Calculated properties

PET-MAD-S 1.6 (machine-learned potential) predicts that a sheet of Hf4S4Te3Se has an energy of mixing from HfSTe and HfSSe as such sheets of 0.683 meV/atom.
PET-MAD-S 1.6 (machine-learned potential) predicts that a 2D slab of ordered HfSTe0.5Se0.5 has an energy of mixing from HfSTe and HfSSe as such sheets of -0.178 meV/atom.